{"formula": "TiN(111), with a full layer of O in the places of the next N, and H on one O in three", "case": "reaction O-H* + Hf(MeCp)2Me2 → O-Hf(MeCp)2Me* + CH4 (Hf(MeCp)2Me2 = dimethylbis(methylcyclopentadienyl)hafnium), 1.62 nm² cell", "xc": "r2SCAN+rVV10", "remark": "this method missed its lab check on barriers; a higher saddle may lie on the way", "activation energy from the adsorbed state [eV]": 0.73, "transition-state energy relative to the separated reactants [eV]": -0.36}
{"formula": "monoclinic HfO2(001) (aminated, bridging NH2: 3.8 nm⁻², bridging OH: 3.8 nm⁻²)", "case": "reaction Hf(NMe2)4 → HfC8H24N4(H)* (in which the surface's O-H bond parts, with what it took from the surface in brackets; Hf(NMe2)4 = tetrakis(dimethylamido)hafnium), in-plane cell area 1.06 nm²", "xc": "r2SCAN+rVV10", "remark": "not checked against measurements; the slab has a lower form", "energy change from isolated reactants to adsorbed products, surface annealed [eV]": -2.02}
{"formula": "bare Cu(111)", "case": "reaction Ru(EtCp)2 → C14H17Ru* + H* (by C-H scission; Ru(EtCp)2 = bis(ethylcyclopentadienyl)ruthenium) at a full inhibitor layer of butyltrihydroxysilane (bound by Si(nBu)(OH)3 → SiC4H11O3* + ½ H2; 5.4 per nm²), less one molecule per cell,, 1.48 nm² cell", "xc": "r2SCAN+rVV10", "remark": "not checked against measurements; a higher saddle may lie on the way; an unconfirmed saddle; the inhibitors move aside, over an unknown barrier; the reference layer relaxed to a lower form", "transition-state energy relative to the separated reactants [eV]": 2.34, "activation energy from the adsorbed state [eV]": 2.90, "increase in TS energy caused by the inhibitor, relative to the uninhibited surface, each at its best site [eV]": 2.38}
{"formula": "a-SiO2 (4.1 OH/nm²)", "case": "reaction O-H* + AlH3(NMe3) → O-AlH2(NMe3)* + H2 (AlH3(NMe3) = trihydrido(trimethylamine)aluminium) at a full inhibitor layer of (dimethylamino)trimethylsilane (bound by SiMe3(NMe2) + H* → SiC3H9* + C2H7N; 2.8 per nm²), less one molecule per cell,, in-plane cell area 1.45 nm²", "xc": "optB88-vdW//r2SCAN+rVV10", "remark": "not checked against measurements; one patch of a glass that a learned potential made; the slab has a lower form", "transition-state energy relative to the separated reactants [eV]": 0.08, "activation energy from the adsorbed state [eV]": 0.91, "increase in TS energy caused by the inhibitor, relative to the uninhibited surface, each at its best site [eV]": 0.98, "energy change of reaction from isolated reactants to adsorbed products [eV]": -1.71, "reaction energy from the separated reactants to the separated products [eV]": -1.89}
{"formula": "bare (110) face of tungsten", "case": "reaction MoOF4 → MoF4* + O* at a full inhibitor layer of butanethiol (bound by BuSH → C4H9S* + ½ H2; 6.1 per nm²), less one molecule per cell,, 10 Pa gas pressure, 1.48 nm² cell", "xc": "transition-state theory on optB88-vdW//r2SCAN+rVV10", "remark": "not checked against measurements; from a constrained structure, not a true saddle; the adsorbed precursor is ionized, so this holds only at about one per cell; the rate leaves out the wait in a deeper state, so may be far too fast; the reference layer relaxed to a lower form; the top may be a constrained point on the way into the layer; with estimated vibrations", "log10 of the site-normalized net reaction rate in s⁻¹ at 250 °C, with competing channels neglected": 4.2, "log10 of the site-normalized net reaction rate in s⁻¹ at 400 °C, with competing channels neglected": 4.2, "log10 of the site-normalized net reaction rate in s⁻¹ at 550 °C, with competing channels neglected": 4.1}
{"formula": "model ruthenium native oxide, disordered RuO2 on Ru(0001), OH density 3.8 per nm²", "case": "reaction O-H* + Ta(NMe2)5 → O-Ta(NMe2)4* + HNMe2 (Ta(NMe2)5 = pentakis(dimethylamido)tantalum), in-plane cell area 1.57 nm²", "xc": "r2SCAN+rVV10", "remark": "this method missed its lab check on barriers; a structure isn't fully relaxed; one patch of a glass that a learned potential made", "activation energy from the adsorbed state [eV]": 0.04, "transition-state energy relative to the separated reactants [eV]": -2.47}
{"formula": "bare Ru(0001)", "case": "bis(1-dimethylamino-2-propoxo)copper adsorbed, 1.57 nm² cell", "xc": "transition-state theory on r2SCAN+rVV10", "remark": "the adsorbed molecule has a nearly broken bond", "Arrhenius activation energy for molecular desorption (250 °C) [eV]": 4.45, "log10 of the pre-exponential factor for molecular desorption in s⁻¹ at 250 °C": 19.3, "log10(k_des/s⁻¹) for molecular desorption at 150 °C": -33.8, "log10(k_des/s⁻¹) for molecular desorption at 250 °C": -23.6, "log10(k_des/s⁻¹) for molecular desorption at 350 °C": -16.7, "log10(k_des/s⁻¹) for molecular desorption at 450 °C": -11.8}